- amorphous InGaZnO4, O atom (bonded to 1 In, 1 Ga and 2 Zn; to 2 In, 1 Ga and 2 Zn without the defect; 3.16 Å from the defect) at an O vacancy (charge 0; the missing O was bonded to 2 In, 1 Ga and 1 Zn; nearest metals In at 2.0 Å, In at 2.1 Å, Ga at 2.4 Å, Zn at 2.4 Å and In at 3.2 Å): HSE06 on r²SCAN geometries (remark: such values missed their lab check; a learned potential made the glass) ¹⁷O NMR quadrupolar coupling parameter C_Q -2.50 MHz
- amorphous oxide with a metal composition of In:Ga:Zn = 3:1:2, O atom (bonded to 3 In and 1 Zn at 1.90 to 2.35 Å), pristine structure from quench run 3: r²SCAN with semicore states (remark: such values missed their lab check; a learned potential made the glass) ¹⁷O NMR quadrupolar coupling parameter C_Q 1.87 MHz